First-principles data

r2SCAN-L gives Zr2Mo3Ir (R-3m) (+3% shear strain between [11-20] and [1-100]) a computed electronic band gap of 0.00 eV. HSE predicts that SrTiF₅ (C2/c) has a computed electronic band gap of 3.26 eV.